{"formula": "Ba4AgV3O12", "sg": "Im-3m", "xc": "PBE+U", "largest on-site spin moment [μB]": 0.000}